We ran HSE06 + spin-orbit coupling on GaAs/In0.3125Al0.5Ga0.1875P on GaAs(001) and found that its electron barrier from the first layer into the second is 0.135 eV.
When the InAlP (In content 56.25%)/InP interface on a (001) InP substrate is calculated with HSE06 + spin-orbit coupling, the electron barrier from the first layer into the second is -0.473 eV.
When the In$_{0.4375}$Ga$_{0.5625}$As$_{0.3125}$Sb$_{0.6875}$/InAlSb (In content 56.25%) interface on a (001) InAs$_{0.5625}$Sb$_{0.4375}$ substrate is calculated with HSE06 + spin-orbit coupling (remark: a layer has next to no gap), the electron barrier from the first layer into the second is 0.766 eV and the calculated first layer's gap is 0.026 eV.
When the InAlP (In content 43.75%)/AlGaAs (Al content 87.5%) interface on a (110) GaAs substrate is calculated with HSE06 + spin-orbit coupling, the electron barrier from the first layer into the second is 0.037 eV.
We ran HSE06 + spin-orbit coupling on GaSb/In0.3125Ga0.6875As0.3125Sb0.6875 on GaSb(001) and found that its electron barrier from the first layer into the second is -0.373 eV and its calculated second layer's gap is 0.315 eV.
When Al0.125Ga0.875As0.5Sb0.5/In0.625Al0.0625Ga0.3125As on InP(001) is calculated with HSE06 + spin-orbit coupling, the electron barrier from the first layer into the second is -0.522 eV and the calculated first layer's gap is 0.843 eV.
We ran HSE06 + spin-orbit coupling on the Al$_{0.375}$Ga$_{0.625}$P$_{0.5}$Sb$_{0.5}$/Al$_{0.75}$Ga$_{0.25}$As$_{0.375}$Sb$_{0.625}$ interface on a (001) InP substrate (remark: the electron barrier from the first layer into the second and hole barrier from the first layer into the second missed their lab checks) and found that its electron barrier from the first layer into the second is 0.111 eV.
We ran HSE06 + spin-orbit coupling on the InAsSb (Sb content 31.25%)/InAlAs (In content 81.25%) interface on a (001) GaSb substrate and found that its electron barrier from the first layer into the second is 0.081 eV, its hole barrier from the first layer into the second is 0.349 eV and its calculated first layer's gap is 0.097 eV.
We ran HSE06 + spin-orbit coupling on the GaAs/Al$_{0.375}$Ga$_{0.625}$P$_{0.8125}$Sb$_{0.1875}$ interface on a (110) GaAs substrate (remark: the electron barrier from the first layer into the second and hole barrier from the first layer into the second missed their lab checks) and found that its electron barrier from the first layer into the second is 0.178 eV.
We ran HSE06 + spin-orbit coupling on the InAlAs (In content 43.75%)/AlAsP (P content 50%) interface on a (110) GaAs substrate and found that its electron barrier from the first layer into the second is -0.078 eV.
We ran HSE06 + spin-orbit coupling on the In$_{0.9375}$Ga$_{0.0625}$As$_{0.3125}$Sb$_{0.6875}$/In$_{0.6875}$Ga$_{0.3125}$As$_{0.25}$Sb$_{0.75}$ interface on a (110) In$_{0.375}$Al$_{0.625}$Sb substrate (remark: a layer has next to no gap) and found that its electron barrier from the first layer into the second is 0.011 eV, its calculated first layer's gap is 0.041 eV and its calculated second layer's gap is 0.062 eV.
When AlAs/In0.3125Al0.5Ga0.1875P on GaAs(001) is calculated with HSE06 + spin-orbit coupling, the electron barrier from the first layer into the second is 0.007 eV.
When the Al$_{0.3125}$Ga$_{0.6875}$As$_{0.25}$Sb$_{0.75}$/InGaAs (In content 93.75%) interface on a (110) In$_{0.9375}$Ga$_{0.0625}$As substrate is calculated with HSE06 + spin-orbit coupling, the electron barrier from the first layer into the second is -0.941 eV and the calculated first layer's gap is 0.867 eV.
We ran HSE06 + spin-orbit coupling on the GaAsP (P content 31.25%)/GaPSb (Sb content 50%) interface on a (001) GaAs substrate (remark: the electron barrier from the first layer into the second and hole barrier from the first layer into the second missed their lab checks) and found that its electron barrier from the first layer into the second is 0.118 eV.
We ran HSE06 + spin-orbit coupling on the InAlAs (In content 43.75%)/AlPSb (Sb content 56.25%) interface on a (001) AlAs$_{0.5625}$Sb$_{0.4375}$ substrate (remark: the electron barrier from the first layer into the second and hole barrier from the first layer into the second missed their lab checks) and found that its electron barrier from the first layer into the second is 0.171 eV.
When the InPSb (Sb content 31.25%)/AlSb interface on a (001) InAs$_{0.8125}$Sb$_{0.1875}$ substrate is calculated with HSE06 + spin-orbit coupling, the electron barrier from the first layer into the second is 1.043 eV and the calculated first layer's gap is 0.489 eV.
We ran HSE06 + spin-orbit coupling on AlAs0.5P0.3125Sb0.1875/In0.4375Al0.5625P on GaAs(001) (remark: the electron barrier from the first layer into the second and hole barrier from the first layer into the second missed their lab checks) and found that its electron barrier from the first layer into the second is 0.142 eV.
When the InGaSb (In content 25%)/InAsSb (Sb content 68.75%) interface on a (001) In$_{0.3125}$Al$_{0.6875}$Sb substrate is calculated with HSE06 + spin-orbit coupling (remark: a layer has next to no gap), the electron barrier from the first layer into the second is -0.271 eV and the calculated second layer's gap is -0.002 eV.
When In0.1875Al0.8125As0.5P0.5/GaAs on GaAs(001) is calculated with HSE06 + spin-orbit coupling, the electron barrier from the first layer into the second is -0.086 eV.
When Zn0.625Cd0.375Se0.3125Te0.6875/InP0.6875Sb0.3125 on GaSb(110) is calculated with HSE06 + spin-orbit coupling (remark: this method failed a lab check: barrier for electrons), the electron barrier from the first layer into the second is -0.545 eV.
We ran HSE06 + spin-orbit coupling on the GaAs/InAlP (In content 56.25%) interface on a (110) GaAs substrate and found that its electron barrier from the first layer into the second is 0.193 eV.
We ran HSE06 + spin-orbit coupling on the Zn$_{0.375}$Cd$_{0.625}$S$_{0.1875}$Se$_{0.8125}$/GaAs$_{0.0625}$P$_{0.3125}$Sb$_{0.625}$ interface on a (110) InP substrate (remark: this method failed a lab check: barrier for electrons) and found that its electron barrier from the first layer into the second is 0.537 eV.
When In0.25Al0.75As0.375P0.625/GaAs on GaAs(001) is calculated with HSE06 + spin-orbit coupling, the electron barrier from the first layer into the second is -0.076 eV.
We ran HSE06 + spin-orbit coupling on the GaAsSb (Sb content 12.5%)/AlAsSb (Sb content 37.5%) interface on a (001) GaAs substrate and found that its electron barrier from the first layer into the second is 0.055 eV and its hole barrier from the first layer into the second is 0.112 eV.